PBEsol ΔSCF on r2SCAN+rVV10 geometries run on bare Al(111) slab, surface Al atom (bonded to 9 Al, and to Ga of the adsorbate; level with the adsorbate-free surface's top heavy atom; one of 3 alike) beside the adsorbed product of the step GaMe3 → GaMe2* + Me*, surface concentration Γ = 0.91 nm⁻² (remark: its lab check passed, but had no case like this; the product may have lower forms) finished: core-level Al 2p3/2 binding energy (from the Fermi level, calibrated to one measured line) = 72.67 eV, core-level Al 2p3/2 binding-energy shift (relative to the substrate's own line) = 0.03 eV
r2SCAN ΔSCF on r2SCAN+rVV10 geometries run on AlN(0001) with 0.75 F per top-layer Al atom, surface Al atom (bonded to F and 3 N; 1.7 Å below the adsorbate-free surface's top heavy atom; one of 2 alike) beside reacted GaMe3 (split into C2H6Ga (on Al and F) and CH3 (on Al)), surface concentration Γ = 1.00 nm⁻² (remark: its lab check passed, but had no case like this; the slab has an unscreened polarization field; the slab's own field lowers the top's lines by roughly 0.55 eV against the substrate's; its calibration, in a metal, may not carry over; other products may be lower) finished: core-level Al 2p3/2 binding energy (from the vacuum level of the adsorbate-free surface, calibrated to one measured line) = 79.52 eV
PBEsol ΔSCF on r2SCAN+rVV10 geometries run on OH-terminated amorphous Al2O3 (7.2 OH nm⁻²), surface Al atom (bonded to 4 O, and to O of the adsorbate; 1.8 Å below the adsorbate-free surface's top heavy atom) beside intact adsorbed Hf(OiPr)4, surface concentration Γ = 0.45 nm⁻² (remark: its lab check passed, but had no case like this; one small patch, and a learned potential made the glass; the surface is metastable, as it has a lower form; its calibration, in a metal, may not carry over) finished: core-level Al 2p3/2 binding energy (from the vacuum level of the adsorbate-free surface, calibrated to one measured line) = 79.21 eV